Calculated properties

Calculations on Ca on Hf's site next to Ta on Hf's site in monoclinic HfO2 (P21/c) (charge -2, spin 1/2, about C1 symmetry, nucleus: Ta with 7 O at 1.96 to 2.26 Å, part of the defect and with the most spin) with DD-PBE0 on HSE06 geometries (remark: transition-metal guests' couplings missed their lab check; the orbital term is left out, and may be large; the isotropic part lacks core polarization) yield a ¹⁸¹Ta anisotropic hyperfine parameter b (A∥ = a + 2b) of -71.3 MHz.